Computed values

At the r²SCAN+rVV10//rev-vdW-DF2 level, the surface reaction CCHCHC(CH)CHC_ads → CCHCHCCHC_ads + CH_ads over Ru(0001) (remark: the same calculation in rev-vdW-DF2 missed its lab check) shows an activation barrier from the adsorbed reactant of 0.71 eV.